First-principles data

Within r2SCAN, a film with its surfaces parallel to the (101) planes of TiHfSi (approximately 10 Å thick, indexed in the unit cell of the ordered structure) is found to have a density of states within about 0.2 eV of the Fermi level of 1.058 states/eV per atom.

Ag<sub>2</sub>Ca<sub>3</sub>Ba<sub>2</sub> (space group C2/m) was studied in r2SCAN, where its density of states within about 0.2 eV of the Fermi level equals 0.856 states/eV per atom.

Within PBEsol, Al<sub>4</sub>CuNi<sub>2</sub> (space group R-3m) is found to have a density of states within about 0.2 eV of the Fermi level of 0.348 states/eV per atom.

Within PBEsol, RhTiGe (space group P6<sub>3</sub>/mmc) is found to have a density of states within about 0.2 eV of the Fermi level of 0.628 states/eV per atom.

Within r²SCAN+SOC, the Al<sub>2</sub>CuAu<sub>6</sub> (001) surface (space group Fmmm) (18.6 Å slab) is found to have a density of states within about 0.2 eV of the Fermi level of 0.286 states/eV per atom.

The (110) surface of ScRhCoIn (space group F-43m) (8.8 Å film) was studied in r2SCAN, where its density of states within about 0.2 eV of the Fermi level equals 0.675 states/eV per atom.

Within vdW-DF, the CuLuAs<sub>2</sub> (100) surface (space group P4/nmm) (3.8 Å slab) (remark: doubtful) is found to have a density of states within about 0.2 eV of the Fermi level of 0.142 states/eV per atom.

Within HSE06, Al<sub>3</sub>Ga<sub>2</sub>PdMg<sub>3</sub> (space group P-62m) is found to have a density of states within about 0.2 eV of the Fermi level of 0.318 states/eV per atom.

A film with its surfaces parallel to the (101) planes of Ga<sub>2</sub>PdSc<sub>3</sub> (t<sub>film</sub> ≈ 9 Å, surface ∥ parent {310}_cubic, outermost Ga → In) was studied in MS-PBEl, where its density of states within about 0.2 eV of the Fermi level equals 0.760 states/eV per atom.

Within rev-vdW-DF2, the Zn<sub>2</sub>AuTi (110) surface (space group F-43m) (4.4 Å slab) is found to have a density of states within about 0.2 eV of the Fermi level of 0.960 states/eV per atom.

Within SOGGA, the Ni<sub>2</sub>CoFe<sub>2</sub>Mn (110) surface (space group P4/mmm) (6.9 Å slab) (remark: doubtful) is found to have a density of states within about 0.2 eV of the Fermi level of 1.058 states/eV per atom.

the Ni<sub>2</sub>PtFe (100) surface (space group I-4m2) (7.3 Å slab) was studied in r2SCAN, where its density of states within about 0.2 eV of the Fermi level equals 0.796 states/eV per atom, its spin polarisation near the Fermi level equals -70.74 % and its largest spin moment on one atom equals 3.417 μB.